| Formula | Symmetry | Case | Functional | Result | experiment |
|---|---|---|---|---|---|
| Ge₂S₃ | R3̄, #148 | - | r2SCAN+rVV10 | calculated smallest direct gap 0.608 eV | - |
| ordered WS₁.₇₅Te₀.₂₅ | P3m1, #156 | - | GFN1-xTB (tight binding) | calculated smallest direct gap 1.162 eV | - |
| Al4CO4 | Cmc21 | +1% biaxial strain in the (001) plane | evGW0@PBEsol | calculated smallest direct gap 6.016 eV | - |
| Y₂Zr₂S₇ | Fd3̄m, #227 | - | HSE06 | calculated smallest direct gap 1.707 eV | - |
| SnZnSSe | P3m1, #156 | +3% (0001) biaxial strain, out-of-plane dimension fixed | HSE06 | calculated smallest direct gap 1.350 eV; hole mass (harmonic mean over directions) 0.480 m_e | - |
| C₄H₁₀ | P2₁/c, #14 | (001)-plane biaxial strain: -1.2% | LDA | calculated smallest direct gap 6.519 eV | - |
| Sc2VAsO8 | I-4 | +2% uniaxial strain along [001], other dimensions held | HSE06 | calculated smallest direct gap 4.380 eV; energy relative to the unstrained cell 2.415 meV/atom; uniaxial stress, positive in tension 4.065 GPa | - |
| cubic scandium(III) nitride | - | (110)-plane biaxial strain: +0.75% | HSE06 | calculated smallest direct gap 1.954 eV; energy relative to the unstrained cell 2.003 meV/atom; mean in-plane stress, positive in tension 3.744 GPa | unstrained ScN (rock-salt, Fm-3m): smallest direct gap 2.1 eV |